First-principles data

We ran RPA, on RPBE's structures on a L12 Cu<sub>3</sub>Au(111) slab (sites: 1) and found that its E<sub>ads</sub>^RPA(H<sub>2</sub>O) is -0.14 eV, its E<sub>ads</sub>^RPA(NH<sub>3</sub>) is -0.52 eV and its random-phase approximation (RPA) relative adsorption energy ΔE<sub>ad</sub>(H<sub>2</sub>O) − ΔE<sub>ad</sub>(NH<sub>3</sub>) is 0.37 eV.